First-principles data

* monoclinic hafnium dioxide, As incorporated on the Hf sublattice, net spin 1 μB at charge -4 and 0 μB at charge -5: DD-r2SCAN (remark: it has rearranged away from the named sites; one charge is never the lowest (negative U)) (−4/−5) level relative to the valence band maximum 5.11 eV, (−4/−5) level's depth below the conduction band minimum 1.47 eV
* α-cristobalite SiO$_2$(101) surface with 4.9 single silanols/nm², etch step (*O)3SiF + PF3(g) → (*O)2SiF2 + *OPF2 (PF3 breaking the Si-O back bond), 1.63 nm² cell: r2SCAN+rVV10 out-of-plane dipole change per cell with the reaction products still adsorbed (relative to the surface before reaction, positive outwards) -0.02 e Å